First-principles data

Crystal; Space group; System; Functional; Remark; ⁵⁵Mn Fermi contact parameter [MHz]; ⁵⁵Mn dipolar HFC constant (A∥ − A_iso)/2 [MHz]
wurtzite GaN; P63mc; Ge on Ga's site next to Mn on Ga's site, charge 0, spin 5/2, about C1 symmetry, nucleus: Mn with 4 N at 2.06 to 2.11 Å, part of the defect and with the most spin; DD-PBE0 on HSE06 geometries; "transition-metal guests' couplings missed their lab check; the orbital term is left out, and may be large"; -103; -0.89